Computed values

- B2 AlIr: DFT (r2SCAN) phonon-limited resistivity at 300 K along the best direction in r2SCAN 3.28 μΩ cm, ratio of the highest to the lowest resistivity by direction in r2SCAN 1, phonon-limited resistivity at 77 K by Ziman's formula 0.48 μΩ cm, rise of the phonon-limited resistivity with temperature at 300 K in r2SCAN 0.38 % per K, Drude lifetime of the electrons at 300 K in r2SCAN 78.6 fs, plasma energy in r2SCAN 4.36 eV
- AgBaSn3 (space group I4mm): DFT (r2SCAN) phonon-limited resistivity at 300 K along the best direction in r2SCAN 14.77 μΩ cm, ratio of the highest to the lowest resistivity by direction in r2SCAN 7.07, phonon-limited resistivity at 77 K by Ziman's formula in r2SCAN 4.52 μΩ cm, rise of the phonon-limited resistivity with temperature at 300 K in r2SCAN 0.342 % per K, Drude lifetime of the electrons at 300 K in r2SCAN 11.2 fs, plasma energy in r2SCAN 4.59 eV
- Ni2Sc2Sn (space group Immm): DFT (r2SCAN) phonon-limited resistivity at 300 K along the best direction in r2SCAN 24.54 μΩ cm, ratio of the highest to the lowest resistivity by direction in r2SCAN 3.82, phonon-limited resistivity at 77 K by Ziman's formula in r2SCAN 5.82 μΩ cm, rise of the phonon-limited resistivity with temperature at 300 K in r2SCAN 0.358 % per K, Drude lifetime of the electrons at 300 K in r2SCAN 9.7 fs, plasma energy in r2SCAN 3.83 eV
- MgRh2Sn (space group Fm-3m): DFT (r2SCAN) phonon-limited resistivity at 300 K along the best direction in r2SCAN 7.19 μΩ cm, ratio of the highest to the lowest resistivity by direction in r2SCAN 1, phonon-limited resistivity at 77 K by Ziman's formula in r2SCAN 1.13 μΩ cm, rise of the phonon-limited resistivity with temperature at 300 K in r2SCAN 0.36 % per K, Drude lifetime of the electrons at 300 K in r2SCAN 30.9 fs, plasma energy in r2SCAN 4.70 eV
- Li2PdCu2 (space group R-3m): DFT (r2SCAN) phonon-limited resistivity at 300 K along the best direction in r2SCAN 3.52 μΩ cm, ratio of the highest to the lowest resistivity by direction in r2SCAN 6.99, phonon-limited resistivity at 77 K by Ziman's formula in r2SCAN 0.79 μΩ cm, rise of the phonon-limited resistivity with temperature at 300 K in r2SCAN 0.369 % per K, Drude lifetime of the electrons at 300 K in r2SCAN 20.9 fs, plasma energy in r2SCAN 6.89 eV
- LaAuSiH (space group P-3m1): DFT (r2SCAN) phonon-limited resistivity at 300 K along the best direction in r2SCAN 45.42 μΩ cm, ratio of the highest to the lowest resistivity by direction in r2SCAN 1.12, phonon-limited resistivity at 77 K by Ziman's formula in r2SCAN 7.92 μΩ cm, rise of the phonon-limited resistivity with temperature at 300 K in r2SCAN 0.38 % per K, Drude lifetime of the electrons at 300 K in r2SCAN 13.1 fs, plasma energy in r2SCAN 2.82 eV
- MgOs2Ta (space group Fm-3m): DFT (r2SCAN) phonon-limited resistivity at 300 K along the best direction in r2SCAN 15.58 μΩ cm, ratio of the highest to the lowest resistivity by direction in r2SCAN 1, phonon-limited resistivity at 77 K by Ziman's formula in r2SCAN 2.55 μΩ cm, rise of the phonon-limited resistivity with temperature at 300 K in r2SCAN 0.359 % per K, Drude lifetime of the electrons at 300 K in r2SCAN 11.7 fs, plasma energy in r2SCAN 5.18 eV
- LuMgPd2 (space group Fm-3m): DFT (r2SCAN) phonon-limited resistivity at 300 K along the best direction in r2SCAN 8.77 μΩ cm, ratio of the highest to the lowest resistivity by direction in r2SCAN 1, phonon-limited resistivity at 77 K by Ziman's formula in r2SCAN 1.90 μΩ cm, rise of the phonon-limited resistivity with temperature at 300 K in r2SCAN 0.34 % per K, Drude lifetime of the electrons at 300 K 11.6 fs, plasma energy in r2SCAN 6.92 eV
- Cd2LuY (space group Fm-3m): DFT (r2SCAN) phonon-limited resistivity at 300 K along the best direction in r2SCAN 22.96 μΩ cm, ratio of the highest to the lowest resistivity by direction in r2SCAN 1, phonon-limited resistivity at 77 K by Ziman's formula 4.69 μΩ cm, rise of the phonon-limited resistivity with temperature at 300 K in r2SCAN 0.35 % per K, Drude lifetime of the electrons at 300 K in r2SCAN 10.9 fs, plasma energy in r2SCAN 4.42 eV
- P3Y4 (space group Pm-3m): DFT (r2SCAN) phonon-limited resistivity at 300 K along the best direction in r2SCAN 65.57 μΩ cm, ratio of the highest to the lowest resistivity by direction in r2SCAN 1, phonon-limited resistivity at 77 K by Ziman's formula in r2SCAN 8.34 μΩ cm, rise of the phonon-limited resistivity with temperature at 300 K in r2SCAN 0.381 % per K, Drude lifetime of the electrons at 300 K in r2SCAN 12.7 fs, plasma energy in r2SCAN 2.42 eV
- B2Co2Lu (space group I4/mmm): DFT (r2SCAN) phonon-limited resistivity at 300 K along the best direction in r2SCAN 10.28 μΩ cm, ratio of the highest to the lowest resistivity by direction in r2SCAN 1.33, phonon-limited resistivity at 77 K by Ziman's formula in r2SCAN 1.24 μΩ cm, rise of the phonon-limited resistivity with temperature at 300 K in r2SCAN 0.427 % per K, Drude lifetime of the electrons at 300 K 16.7 fs, plasma energy in r2SCAN 4.88 eV
- NSSc2 (space group P63/mmc): DFT (r2SCAN) phonon-limited resistivity at 300 K along the best direction in r2SCAN 19.51 μΩ cm, ratio of the highest to the lowest resistivity by direction in r2SCAN 8.47, phonon-limited resistivity at 77 K by Ziman's formula 1.40 μΩ cm, rise of the phonon-limited resistivity with temperature at 300 K in r2SCAN 0.45 % per K, Drude lifetime of the electrons at 300 K in r2SCAN 12.0 fs, plasma energy in r2SCAN 3.84 eV
- L12 LaSn3: DFT (r2SCAN) phonon-limited resistivity at 300 K along the best direction in r2SCAN 26.55 μΩ cm, ratio of the highest to the lowest resistivity by direction in r2SCAN 1, phonon-limited resistivity at 77 K by Ziman's formula in r2SCAN 6.01 μΩ cm, rise of the phonon-limited resistivity with temperature at 300 K in r2SCAN 0.34 % per K, Drude lifetime of the electrons at 300 K in r2SCAN 3.5 fs, plasma energy in r2SCAN 7.21 eV
- AcBe2CPt2 (space group I4/mmm): DFT (r2SCAN) phonon-limited resistivity at 300 K along the best direction in r2SCAN 6.19 μΩ cm, ratio of the highest to the lowest resistivity by direction in r2SCAN 8.41, phonon-limited resistivity at 77 K by Ziman's formula in r2SCAN 1.40 μΩ cm, rise of the phonon-limited resistivity with temperature at 300 K in r2SCAN 0.401 % per K, Drude lifetime of the electrons at 300 K in r2SCAN 21.9 fs, plasma energy in r2SCAN 5.05 eV
- Ga3Zn3Zr2 (space group Fmmm): DFT (r2SCAN) phonon-limited resistivity at 300 K along the best direction in r2SCAN 9.86 μΩ cm, ratio of the highest to the lowest resistivity by direction in r2SCAN 1.19, phonon-limited resistivity at 77 K by Ziman's formula in r2SCAN 1.56 μΩ cm, rise of the phonon-limited resistivity with temperature at 300 K in r2SCAN 0.365 % per K, Drude lifetime of the electrons at 300 K in r2SCAN 17.0 fs, plasma energy in r2SCAN 5.22 eV
- C2TaTi (space group R-3m): DFT (r2SCAN) phonon-limited resistivity at 300 K along the best direction in r2SCAN 15.04 μΩ cm, ratio of the highest to the lowest resistivity by direction in r2SCAN 1.04, phonon-limited resistivity at 77 K by Ziman's formula in r2SCAN 1.40 μΩ cm, rise of the phonon-limited resistivity with temperature at 300 K 0.46 % per K, Drude lifetime of the electrons at 300 K in r2SCAN 7.9 fs, plasma energy in r2SCAN 6.36 eV
- MoP2Tc (space group P-6m2): DFT (r2SCAN) phonon-limited resistivity at 300 K along the best direction in r2SCAN 17.11 μΩ cm, ratio of the highest to the lowest resistivity by direction in r2SCAN 3.84, phonon-limited resistivity at 77 K by Ziman's formula in r2SCAN 2.98 μΩ cm, rise of the phonon-limited resistivity with temperature at 300 K in r2SCAN 0.38 % per K, Drude lifetime of the electrons at 300 K in r2SCAN 10.7 fs, plasma energy in r2SCAN 4.50 eV
- Mg2PdRh (space group Fm-3m): DFT (r2SCAN) phonon-limited resistivity at 300 K along the best direction in r2SCAN 3.85 μΩ cm, ratio of the highest to the lowest resistivity by direction in r2SCAN 1, phonon-limited resistivity at 77 K by Ziman's formula in r2SCAN 0.62 μΩ cm, rise of the phonon-limited resistivity with temperature at 300 K in r2SCAN 0.365 % per K, Drude lifetime of the electrons at 300 K in r2SCAN 39.0 fs, plasma energy in r2SCAN 5.71 eV
- CdInLiPd (space group F-43m): DFT (r2SCAN) phonon-limited resistivity at 300 K along the best direction in r2SCAN 5.97 μΩ cm, ratio of the highest to the lowest resistivity by direction in r2SCAN 1, phonon-limited resistivity at 77 K by Ziman's formula in r2SCAN 1.16 μΩ cm, rise of the phonon-limited resistivity with temperature at 300 K in r2SCAN 0.354 % per K, Drude lifetime of the electrons at 300 K in r2SCAN 13.0 fs, plasma energy in r2SCAN 7.96 eV
- Al5CoLi (space group P4/mmm): DFT (r2SCAN) phonon-limited resistivity at 300 K along the best direction in r2SCAN 10.21 μΩ cm, ratio of the highest to the lowest resistivity by direction in r2SCAN 1.11, phonon-limited resistivity at 77 K by Ziman's formula 0.89 μΩ cm, rise of the phonon-limited resistivity with temperature at 300 K in r2SCAN 0.41 % per K, Drude lifetime of the electrons at 300 K in r2SCAN 18.0 fs, plasma energy in r2SCAN 5.07 eV
- La3N6Nb2 (space group I4/mmm): DFT (r2SCAN) phonon-limited resistivity at 300 K along the best direction in r2SCAN 38.22 μΩ cm, ratio of the highest to the lowest resistivity by direction in r2SCAN 62.37, phonon-limited resistivity at 77 K by Ziman's formula in r2SCAN 6.16 μΩ cm, rise of the phonon-limited resistivity with temperature at 300 K in r2SCAN 0.428 % per K, Drude lifetime of the electrons at 300 K in r2SCAN 10.7 fs, plasma energy in r2SCAN 2.84 eV
- Al4Ca (space group I4/mmm): DFT (r2SCAN) phonon-limited resistivity at 300 K along the best direction in r2SCAN 18.46 μΩ cm, ratio of the highest to the lowest resistivity by direction in r2SCAN 2.6, phonon-limited resistivity at 77 K by Ziman's formula in r2SCAN 3.90 μΩ cm, rise of the phonon-limited resistivity with temperature at 300 K 0.36 % per K, Drude lifetime of the electrons at 300 K in r2SCAN 9.7 fs, plasma energy in r2SCAN 4.66 eV
- CFLa2 (space group P-3m1): DFT (r2SCAN) phonon-limited resistivity at 300 K along the best direction in r2SCAN 126.99 μΩ cm, ratio of the highest to the lowest resistivity by direction in r2SCAN 4.22, phonon-limited resistivity at 77 K by Ziman's formula in r2SCAN 24.20 μΩ cm, rise of the phonon-limited resistivity with temperature at 300 K in r2SCAN 0.38 % per K, Drude lifetime of the electrons at 300 K in r2SCAN 8.2 fs, plasma energy in r2SCAN 1.87 eV
- PbTeTh (space group I4/mmm): DFT (r2SCAN) phonon-limited resistivity at 300 K along the best direction in r2SCAN 9.10 μΩ cm, ratio of the highest to the lowest resistivity by direction in r2SCAN 18.98, phonon-limited resistivity at 77 K by Ziman's formula in r2SCAN 2.80 μΩ cm, rise of the phonon-limited resistivity with temperature at 300 K in r2SCAN 0.343 % per K, Drude lifetime of the electrons at 300 K 20.3 fs, plasma energy in r2SCAN 4.26 eV
- IrSbTh (space group P63mc): DFT (r2SCAN) phonon-limited resistivity at 300 K along the best direction in r2SCAN 72.71 μΩ cm, ratio of the highest to the lowest resistivity by direction in r2SCAN 1.31, phonon-limited resistivity at 77 K by Ziman's formula in r2SCAN 17.83 μΩ cm, rise of the phonon-limited resistivity with temperature at 300 K in r2SCAN 0.34 % per K, Drude lifetime of the electrons at 300 K in r2SCAN 13.5 fs, plasma energy in r2SCAN 2.14 eV
- MgOsSc2 (space group P4/mmm): DFT (r2SCAN) phonon-limited resistivity at 300 K along the best direction in r2SCAN 8.57 μΩ cm, ratio of the highest to the lowest resistivity by direction in r2SCAN 3.1, phonon-limited resistivity at 77 K by Ziman's formula 2.01 μΩ cm, rise of the phonon-limited resistivity with temperature at 300 K in r2SCAN 0.377 % per K, Drude lifetime of the electrons at 300 K in r2SCAN 29.5 fs, plasma energy in r2SCAN 3.26 eV
- BeCu2 (space group I4/mmm): DFT (r2SCAN) phonon-limited resistivity at 300 K along the best direction in r2SCAN 3.71 μΩ cm, ratio of the highest to the lowest resistivity by direction in r2SCAN 1.4, phonon-limited resistivity at 77 K by Ziman's formula in r2SCAN 0.53 μΩ cm, rise of the phonon-limited resistivity with temperature at 300 K in r2SCAN 0.40 % per K, Drude lifetime of the electrons at 300 K 15.8 fs, plasma energy in r2SCAN 8.68 eV
- Heusler AlHfNi2: DFT (r2SCAN) phonon-limited resistivity at 300 K along the best direction in r2SCAN 36.38 μΩ cm, ratio of the highest to the lowest resistivity by direction in r2SCAN 1, phonon-limited resistivity at 77 K by Ziman's formula in r2SCAN 7.19 μΩ cm, rise of the phonon-limited resistivity with temperature at 300 K in r2SCAN 0.349 % per K, Drude lifetime of the electrons at 300 K in r2SCAN 5.9 fs, plasma energy in r2SCAN 4.76 eV
- YCuSi (space group P-6m2): DFT (r2SCAN) phonon-limited resistivity at 300 K along the best direction in r2SCAN 21.50 μΩ cm, ratio of the highest to the lowest resistivity by direction in r2SCAN 1.59, phonon-limited resistivity at 77 K by Ziman's formula in r2SCAN 3.46 μΩ cm, rise of the phonon-limited resistivity with temperature at 300 K in r2SCAN 0.373 % per K, Drude lifetime of the electrons at 300 K in r2SCAN 10.5 fs, plasma energy in r2SCAN 4.35 eV
- B2InTi2 (space group P-6m2): DFT (r2SCAN) phonon-limited resistivity at 300 K along the best direction in r2SCAN 11.05 μΩ cm, ratio of the highest to the lowest resistivity by direction in r2SCAN 2.88, phonon-limited resistivity at 77 K by Ziman's formula in r2SCAN 1.29 μΩ cm, rise of the phonon-limited resistivity with temperature at 300 K in r2SCAN 0.42 % per K, Drude lifetime of the electrons at 300 K in r2SCAN 25.3 fs, plasma energy in r2SCAN 3.70 eV
- D023 Al3Hf: DFT (r2SCAN) phonon-limited resistivity at 300 K along the best direction in r2SCAN 9.18 μΩ cm, ratio of the highest to the lowest resistivity by direction in r2SCAN 2.05, phonon-limited resistivity at 77 K by Ziman's formula in r2SCAN 1.20 μΩ cm, rise of the phonon-limited resistivity with temperature at 300 K in r2SCAN 0.393 % per K, Drude lifetime of the electrons at 300 K in r2SCAN 20.2 fs, plasma energy in r2SCAN 4.68 eV
- InMg2 (space group P-62m): DFT (r2SCAN) phonon-limited resistivity at 300 K along the best direction in r2SCAN 9.80 μΩ cm, ratio of the highest to the lowest resistivity by direction in r2SCAN 1.63, phonon-limited resistivity at 77 K by Ziman's formula in r2SCAN 2.60 μΩ cm, rise of the phonon-limited resistivity with temperature at 300 K in r2SCAN 0.35 % per K, Drude lifetime of the electrons at 300 K in r2SCAN 9.7 fs, plasma energy in r2SCAN 6.18 eV